Task: estimate the one-shot HSE06 on r2SCAN+rVV10 orbitals and geometries result for a free-standing Hf₀.₅Zr₀.₅O₂ slab (parent phase: antipolar orthorhombic Pbca, orientation: (001), cation layers: 8) (10.0 x 5.2 x 5.1 Å reference cell for hkl, interleaved Hf and Zr planes, uncovered surfaces) (remark: not checked against measurements; the k-mesh can miss a band edge).
Answer: E_vac − E_VBM averaged over both surfaces 7.84 eV, EA (average of both surfaces) 2.72 eV and calculated energy band gap (counting any surface states) 5.13 eV

Q: What does transition-state theory on rev-vdW-DF2//r2SCAN+rVV10 give for the reaction [C2H3O2]* + Mo(NtBu)2(NMe2)2 → NMe2* + [C2H3O2]Mo(NtBu)2(NMe2)* (Mo(NtBu)2(NMe2)2 = bis(tert-butylimido)bis(dimethylamido)molybdenum) at a full inhibitor layer of acetic acid (bound by AcOH → C2H3O2* + ½ H2; 5.6 per nm²), less one molecule per cell, on bare (100) face of TiN (1.78 nm² periodic slab, gas held at 10 Pa) (remark: not checked against measurements; other bonds change too; the product can fall back, so it assumes a further step that takes 1 s; with estimated vibrations)?
A: The log10 of the net rate per site in s⁻¹ at 150 °C, for this reaction in the absence of competing ones is -23.8, the log10 of the net rate per site in s⁻¹ at 250 °C, for this reaction in the absence of competing ones is -20.9 and the log10 of the net rate per site in s⁻¹ at 350 °C, for this reaction in the absence of competing ones is -20.2.

Q: What does r2SCAN on r2SCAN+rVV10 geometries give for a surface Ru atom (bonded to 9 Ru, and to I of the adsorbate; 1.2 Å below the adsorbate-free surface's top heavy atom; one of 5 alike) beside reacted SiI4 (split into ISi (on O and Ru) and 3 × I (on Ru)) on Ru(0001)-(2×2) with 0.25 ML of O in hcp sites (at a coverage of 0.99/nm²) (remark: other products may be lower)?
A: The net Bader charge of the ruthenium atom in the ground state is 0.03 e, the atoms-in-molecules (AIM) charge on Ru with the core vacancy present and its charge counted is -0.26 e and the full span of initial-state Ru 3d5/2 XPS shifts within the set of like atoms (highest − lowest) is 0.23 eV.

Q: What does DFT-r2SCAN give for Ag substituting for Al at the Σ5 (310)[001] symmetric tilt grain boundary in NiAl with the CsCl structure (segregation site: most compressed Al, boundary area per solute atom = 0.78 nm²) (remark: not checked against measurements)?
A: The solute segregation energy, referenced to a substitutional site in bulk NiAl (negative values favour segregation) is 0.27 eV.